Calculated properties

According to rev-vdW-DF2, I₄MgV (C2/m) (parallel spins) has an atomic volume of 32.9 A^3/atom.
At the PBEsol level, O₄VW (Pmc2₁) (lattice parameters set to TiVO₄ values) shows a DOS near E_F (about ±0.4 eV) of 0.488 states/eV per atom, a spin polarization near E_F of 47.90 % and a maximum local spin moment of 1.260 μ_B.